DFT results

MACE-MPA-0 (machine-learned potential) gives alpha-trisilicon tetranitride (shear strain of +5.4% between the [0001] and [11-20] directions) an E_strain of 12.12 meV/atom and a shear stress σ_s of 6.792 GPa.
CHGNet 0.3.0 (machine-learned potential) predicts that HfPdAg [I4mm] (-1% uniaxial strain along [110]) has an E_strain of 0.505 meV/atom and a stress along the uniaxial loading direction (positive for tension) of -0.855 GPa.
PET-OMat-S (machine-learned potential) predicts that MgPb3S4 [C2/m, #12] (+1% (001) biaxial strain) has an E_strain of 1.384 meV/atom and a ⟨σ_∥⟩ (tension positive) of 0.886 GPa.
PET-MAD-S 1.6 (machine-learned potential) gives Hf4ZrN4 [I4/m, #87] (-1.5% equibiaxial strain in (001), other strain components zero) an E_strain of 10.21 meV/atom and a ⟨σ_∥⟩ (tension positive) of -8.706 GPa.
PET-OMAD-S (machine-learned potential) gives Mg2Hg2SSe3 [R3m, #160] (ε_[1-100] = -1.5%, uniaxial) an E_strain of 0.717 meV/atom and a stress along the uniaxial loading direction (positive for tension) of -0.560 GPa.
DFT-PBEsol gives TiNbN2 [P4/mmm, #123] (+1.6% equibiaxial strain in (001), other strain components zero) (remark: doubtful) an E_strain of 11.69 meV/atom.
GAM gives ordered Cd0.25Hg0.75S [R3m, #160] (ε_[11-20] = -1.2%, uniaxial) an E_strain of 0.675 meV/atom and a stress along the uniaxial loading direction (positive for tension) of -0.542 GPa.
DFT-r2SCAN gives Al5Sb3Te3 [Pmm2] (+1.5% biaxial strain in the (001) plane, other dimensions held) an E_strain of 3.974 meV/atom and a ⟨σ_∥⟩ (tension positive) of 1.322 GPa.
rigid-ion Morse (force field) gives Sr2Sc2O5 [P4/mmm, #123] (ε_[100] = -2%, uniaxial) an E_strain of 1.810 meV/atom and a stress along the uniaxial loading direction (positive for tension) of -1.860 GPa.
PET-MAD-S 1.6 (machine-learned potential) predicts that ZrO2 [Pca21] (+3% shear strain between [010] and [100]) has an E_strain of 3.871 meV/atom and a shear stress σ_s of 3.622 GPa.
PET-OMAD-S (machine-learned potential) gives SrMgSn2Se4 [Cmmm] (+1.5% biaxial strain in the (100) plane) an E_strain of 3.493 meV/atom and a ⟨σ_∥⟩ (tension positive) of 1.420 GPa.
SevenNet-0+D3(BJ) (machine-learned potential) gives orthorhombic perovskite yttrium orthoscandate (uniaxial ε_[100] = +1.5%, ε_⊥ = 0) an E_strain of 2.741 meV/atom and a stress along the uniaxial loading direction (positive for tension) of 4.712 GPa.
PET-MAD-S 1.6 (machine-learned potential) gives WMo2Ni2 [I4mm, #107] (uniaxial ε_[001] = -2.4%, ε_⊥ = 0) an E_strain of 11.45 meV/atom and a stress along the uniaxial loading direction (positive for tension) of -11.47 GPa.
PET-OMat-S+D3(BJ) (machine-learned potential) gives silver sesquioxide [Fdd2, #43] (shear strain of +1.12% between the [010] and [001] directions) an E_strain of 0.222 meV/atom and a shear stress σ_s of 0.508 GPa.
PET-OMat-S+D3(BJ) (machine-learned potential) predicts that SrCaZnP2 [Cmc21] (-1% biaxial strain in the (001) plane) has an E_strain of 1.678 meV/atom and a ⟨σ_∥⟩ (tension positive) of -1.210 GPa.
r2SCAN+rVV10 predicts that ZrSn2PtS8 [P3m1, #156] (uniaxial ε_[1-100] = +3%, ε_⊥ = 0) has an E_strain of 8.832 meV/atom and a stress along the uniaxial loading direction (positive for tension) of 4.307 GPa.